Calculated properties

Formula & System & Method & Remark & ΔE$_{ads}$ of the co-adsorbed reactant pair (negative if favorable) [eV] & Overall reaction energy (isolated reactants to isolated products) [eV] & Energy of the adsorbed products relative to the separated reactants [eV] & Product desorption energy (total for both gas molecules) [eV] \\
\hline
F/SiO$_2$(0001) (α-quartz, F coverage 9.7 nm⁻²) & etch step (*O)SiF3 + HF(g) + NH3(g) → *OH + NH3(g) + SiF4(g) (HF breaking the last Si-O back bond, with NH3 as the proton's relay; once the site has reacted with 1 HF), supercell cross-section 1.44 nm² & HSE06-D3(BJ)//r2SCAN+rVV10 with a ωB97M-V cluster correction & not checked against measurements & -0.77 & -0.08 & -1.14 & 1.07 \\